Computed values

| Crystal | System | Functional | Remark | Core-level Ni 2p3/2 binding-energy shift (relative to the substrate's own line) [eV] |
|---|---|---|---|---|
| bare NiSi (010) substrate (Pnma axes, b < a, c) | surface Ni atom (bonded to 4 Si, and to S of the adsorbate; 0.2 Å above the adsorbate-free surface's top heavy atom) beside reacted SF4 (split into F2S (on Ni) and 2 × F (on Si)), areal coverage of 0.89 per square nanometer | RPBE ΔSCF on r2SCAN+rVV10 geometries | its lab check passed, but had no case like this; the thin slab distorts; the surface is metastable, as it has a lower form; other products may be lower | -0.19 |